compound; symmetry; method; calculated band-gap energy [eV]
Mn2FeRh2CoAl2; P-4m2; TM; 0.00
VWSe3Te; C2/m; SOGGA; 0.00